Computed values

Zr₆BCl₁₄ (No. 64); r2SCAN; B/G: 1.52; speed of longitudinal sound waves: 3.72 km s⁻¹; speed of sound (transverse waves): 2.20 km s⁻¹; vm: 2.44 km s⁻¹; Debye temperature TD: 248 K; κph,min: 0.52 W m-1 K-1
Al₂Cu₂Ni₃ (No. 12); r2SCAN; C44: 98.5 GPa; C55: 58.3 GPa; C66: 118 GPa; C15: -53.3 GPa; C25: 9.1 GPa; C35: 38.0 GPa